Calculated properties

Calculations on TaCrC2 [No. 166] (spins alternating (10-11) planes) with GGA-PBEsol yield a ρ of 10.94 g cm⁻³ and an average nearest-neighbour interatomic distance of 2.115 angstrom.
Calculations on AlRuBi2O6 [No. 123] with GGA-PBEsol yield a ρ of 9.345 g cm⁻³, an average nearest-neighbour interatomic distance of 2.053 angstrom, a lattice parameter a of 3.839 angstrom, a unit-cell edge length c of 7.742 angstrom and a mean distance between the bismuth site and the 12 closest atoms of 2.723 angstrom.